Computed values

When Rb3KCl4 (Pm-3m) is calculated with PBEsol, the optical anisotropy Δn (ne − no) is 0.000. We ran PBEsol on Rb4Br3Cl (Pm-3m) and found that its optical anisotropy Δn (ne − no) is 0.000. When cubic cadmium telluride (pressure: 3 GPa) is calculated with PBE, the optical anisotropy Δn (ne − no) is 0.000. When SrPbW2O8 (I-4) is calculated with PBEsol, the optical anisotropy Δn (ne − no) is -0.031. We ran PBEsol on rock-salt BaS (Fm-3m) (at 1.5 GPa) and found that its optical anisotropy Δn (ne − no) is 0.000.